compound, space group, system, theory, result
Pb6S5Se, #12, -, r²SCAN, cell volume per atom 27.1 A^3/atom
ordered Mg0.375Hg0.625S, #160, at 3 GPa, PET-OMAD-S (machine-learned potential), cell volume per atom 23.1 A^3/atom
BaPdS2, #63, -1% biaxial strain in the (001) plane, PBE0, theoretical Eg (direct) 2.240 eV
ytterbium oxychloride, #166, -3% uniaxial strain along [11-20], HSE06+BSE, binding energy Eb of the lowest-energy direct exciton 0.875 eV; energy of the lowest optically active exciton 5.820 eV; n_BSE(589 nm) 1.986
ordered ZrI2.5Cl0.5, #38, -, vdW-DF3-opt2, formation energy from the elements -1.41 eV/atom
Ga3B5N6Sb2, Pm, -, r2SCAN+rVV10, crystal density 4.590 g/cm^3; average nearest-neighbor distance ⟨dNN⟩ 1.597 Å; a 5.051 Å; lattice constant c 6.844 Å; angle between the a and c axes of the conventional cell 90.16 deg; average Ga-site bond length (first coordination sphere) 1.891 Å
Co5NiO8, R3m, -, PBE+U, a 5.730 Å; lattice constant c 14.21 Å
SrPb2SnTe3S, #6, "+2% uniaxial strain along [100], other dimensions held", HSE, theoretical Eg (direct) 1.356 eV; harmonic average of the effective mass of holes over crystal directions 0.165 mₑ; E_strained − E_unstrained 2.209 meV/atom; axial stress under uniaxial loading (tensile positive) 1.039 GPa